DFT results

When nitrogen on a lattice site (NGe) in germanium (Ge) (at the measured lattice, charge +1, atom: Ge with 1 N at 2.12 Å and 3 Ge at 2.51 Å, 2.1 Å from the defect) is calculated with r²SCAN, the net Bader charge on Ge in the ground state is 0.36 e and the Δq_Bader(Ge) relative to the pristine bulk is 0.36 e.